Simulation summary

| formula | symmetry | system | method | remark | result |
|---|---|---|---|---|---|
| sanmartinite (zinc tungstate) | - | uniaxially strained by +2.4% along [001], zero transverse strain | DFT-LDA | - | strain-induced change in total energy 5.703 meV/atom; axial stress under uniaxial loading (tensile positive) 7.027 GPa |
| LuScIn<sub>4</sub>S<sub>8</sub> | C2/m | -3% (010) biaxial strain | PET-OMAD-S (machine-learned potential) | - | strain-induced change in total energy 8.603 meV/atom; average in-plane stress (σ<sub>xx</sub> + σ<sub>yy</sub>)/2 (tensile > 0) -1.731 GPa |
| Mg<sub>3</sub>ZnO<sub>4</sub> | C2/m | biaxially strained by +1.5% in the (100) plane, cell otherwise fixed | r2SCAN meta-GGA | - | strain-induced change in total energy 5.412 meV/atom; average in-plane stress (σ<sub>xx</sub> + σ<sub>yy</sub>)/2 (tensile > 0) 6.240 GPa |
| Ruddlesden-Popper Ba2SnO4 | I4/mmm | +2% uniaxial strain along [110] | rigid-ion Morse (force field) | - | strain-induced change in total energy 3.369 meV/atom; axial stress under uniaxial loading (tensile positive) 3.248 GPa |
| monoclinic HgBeZn2S2Se2 | P2, monoclinic | +1.5% shear strain between [001] and [010] | PET-MAD-S 1.6 (machine-learned potential) | - | strain-induced change in total energy 0.469 meV/atom; stress in shear 0.510 GPa |
| MnNi<sub>5</sub> | Cmmm | shear strain of +2.25% between the [100] and [010] directions | MEAM (force field) | - | strain-induced change in total energy 1.879 meV/atom; stress in shear 2.398 GPa |
| α-SnS | Pnma | -3% biaxial strain in the (001) plane | DFT-LDA | - | strain-induced change in total energy 8.447 meV/atom; average in-plane stress (σ<sub>xx</sub> + σ<sub>yy</sub>)/2 (tensile > 0) -2.004 GPa |
| SC16 GaAs | Pa-3 | +2.25% biaxial strain in the (111) plane | r2SCAN meta-GGA | - | strain-induced change in total energy 9.594 meV/atom; average in-plane stress (σ<sub>xx</sub> + σ<sub>yy</sub>)/2 (tensile > 0) 3.142 GPa |
| Bi<sub>3</sub>S<sub>3</sub>O<sub>2</sub> | I4/mmm | +3% [100] uniaxial strain | rVV10 | - | strain-induced change in total energy 5.208 meV/atom; axial stress under uniaxial loading (tensile positive) 2.586 GPa |
| La<sub>2</sub>CoNiO<sub>6</sub> | R-3 | shear strain of +3.6% between the [11-20] and [1-100] directions | GGA-PBEsol | doubtful | strain-induced change in total energy 2.432 meV/atom; stress in shear 2.045 GPa |
| Ba<sub>4</sub>O<sub>3</sub> | P-43m | +3.6% (111) biaxial strain | GGA-PBEsol | - | strain-induced change in total energy 12.09 meV/atom; average in-plane stress (σ<sub>xx</sub> + σ<sub>yy</sub>)/2 (tensile > 0) 1.693 GPa |
| WAlO<sub>4</sub> | Cmmm | +2.4% (010) biaxial strain | MACE-MPA-0 (machine-learned potential) | doubtful: it relaxed to a cell whose proportions differ from the given one's by over 8% | strain-induced change in total energy 14.33 meV/atom; average in-plane stress (σ<sub>xx</sub> + σ<sub>yy</sub>)/2 (tensile > 0) 8.760 GPa |
| strontium hafnate | R-3 | biaxially strained by +2% in the (0001) plane, cell otherwise fixed | GGA-PBEsol | - | strain-induced change in total energy 12.64 meV/atom; average in-plane stress (σ<sub>xx</sub> + σ<sub>yy</sub>)/2 (tensile > 0) 6.683 GPa |
| Na<sub>3</sub>H<sub>2</sub>At | I4/mmm | biaxially strained by +2% in the (001) plane, cell otherwise fixed | PET-MAD-S 1.6+D3(BJ) (machine-learned potential) | - | strain-induced change in total energy 2.452 meV/atom; average in-plane stress (σ<sub>xx</sub> + σ<sub>yy</sub>)/2 (tensile > 0) 0.922 GPa |
| MgHg6Se5Te2 | R3m | -2.4% biaxial strain in the (0001) plane | vdW-DF-cx | - | strain-induced change in total energy 7.825 meV/atom; average in-plane stress (σ<sub>xx</sub> + σ<sub>yy</sub>)/2 (tensile > 0) -1.681 GPa |
| monoclinic indium gallium aluminum phosphide InGaAl2P4 | Cm | -4.5% biaxial strain in the (001) plane, other dimensions held | GFN1-xTB (tight binding) | - | strain-induced change in total energy 53.20 meV/atom; average in-plane stress (σ<sub>xx</sub> + σ<sub>yy</sub>)/2 (tensile > 0) -9.211 GPa |
| hexagonal molybdenum disilicide | - | -1.2% (10-10) biaxial strain | r2SCAN meta-GGA | - | strain-induced change in total energy 6.471 meV/atom; average in-plane stress (σ<sub>xx</sub> + σ<sub>yy</sub>)/2 (tensile > 0) -6.621 GPa |
| boron nitride | F-43m | shear strain of +0.75% between the [110] and [001] directions | LAK | - | strain-induced change in total energy 0.467 meV/atom; stress in shear 3.513 GPa |
| In3Al2P4Sb | R3m | +3% biaxial strain in the (0001) plane | r2SCAN meta-GGA | - | strain-induced change in total energy 19.00 meV/atom; average in-plane stress (σ<sub>xx</sub> + σ<sub>yy</sub>)/2 (tensile > 0) 3.845 GPa |
| Sn<sub>2</sub>Si<sub>7</sub>C | R3m | -1.5% (0001) biaxial strain | MACE-MPA-0 (machine-learned potential) | - | strain-induced change in total energy 4.484 meV/atom; average in-plane stress (σ<sub>xx</sub> + σ<sub>yy</sub>)/2 (tensile > 0) -2.319 GPa |
| RbLaIn2Cl6 | R3 | -0.8% biaxial strain in the (10-10) plane | r2SCAN+rVV10+SOC | - | strain-induced change in total energy 0.086 meV/atom; average in-plane stress (σ<sub>xx</sub> + σ<sub>yy</sub>)/2 (tensile > 0) -0.049 GPa |
| Al<sub>2</sub>PSb | R3m | biaxially strained by -4.5% in the (10-10) plane, cell otherwise fixed | r2SCAN+rVV10 | - | strain-induced change in total energy 58.91 meV/atom; average in-plane stress (σ<sub>xx</sub> + σ<sub>yy</sub>)/2 (tensile > 0) -9.287 GPa |
| Ag8SF6 | R-3 | +0.5% biaxial strain in the (10-10) plane | GGA-PBEsol | - | strain-induced change in total energy 0.081 meV/atom; average in-plane stress (σ<sub>xx</sub> + σ<sub>yy</sub>)/2 (tensile > 0) 0.166 GPa |
| Hf<sub>2</sub>S<sub>3</sub>Se | Pm | biaxially strained by -2.25% in the (100) plane, cell otherwise fixed | PET-MAD-S 1.6+D3(BJ) (machine-learned potential) | - | strain-induced change in total energy 11.85 meV/atom; average in-plane stress (σ<sub>xx</sub> + σ<sub>yy</sub>)/2 (tensile > 0) -3.816 GPa |
| Ga<sub>2</sub>AlP<sub>3</sub> | I-4m2 | +1.5% (001) biaxial strain | TM | - | strain-induced change in total energy 3.330 meV/atom; average in-plane stress (σ<sub>xx</sub> + σ<sub>yy</sub>)/2 (tensile > 0) 1.955 GPa |
| ZrSn2S4Se2 | P3m1 | +3% uniaxial strain along [11-20], other dimensions held | rVV10 | - | strain-induced change in total energy 7.147 meV/atom; axial stress under uniaxial loading (tensile positive) 3.003 GPa |
| Mo<sub>3</sub>SSe<sub>4</sub>Te | Cm | -2.4% (100) biaxial strain | DFT-LDA | - | strain-induced change in total energy 9.860 meV/atom; average in-plane stress (σ<sub>xx</sub> + σ<sub>yy</sub>)/2 (tensile > 0) -3.490 GPa |
| Sr2AuBiO6 | C2/m | +1.6% biaxial strain in the (010) plane | MACE-MPA-0+D3(BJ) (machine-learned potential) | - | strain-induced change in total energy 3.308 meV/atom; average in-plane stress (σ<sub>xx</sub> + σ<sub>yy</sub>)/2 (tensile > 0) 2.127 GPa |
| TiAu<sub>2</sub> | I4/mmm | -2.4% (100) biaxial strain | MACE-MPA-0 (machine-learned potential) | - | strain-induced change in total energy 9.637 meV/atom; average in-plane stress (σ<sub>xx</sub> + σ<sub>yy</sub>)/2 (tensile > 0) -2.769 GPa |
| delta-Al3Ni2 | P-3m1 | -2% uniaxial strain along [11-20] | MEAM (force field) | - | strain-induced change in total energy 2.880 meV/atom; axial stress under uniaxial loading (tensile positive) -3.304 GPa |
| Sr<sub>2</sub>SnI<sub>6</sub> | C2/m | biaxially strained by +3% in the (001) plane, cell otherwise fixed | PET-OMat-S+D3(BJ) (machine-learned potential) | - | strain-induced change in total energy 6.672 meV/atom; average in-plane stress (σ<sub>xx</sub> + σ<sub>yy</sub>)/2 (tensile > 0) 0.744 GPa |
| AlSiP | P3m1 | -1.5% (0001) biaxial strain | PET-MAD-S 1.6+D3(BJ) (machine-learned potential) | - | strain-induced change in total energy 5.466 meV/atom; average in-plane stress (σ<sub>xx</sub> + σ<sub>yy</sub>)/2 (tensile > 0) -2.984 GPa |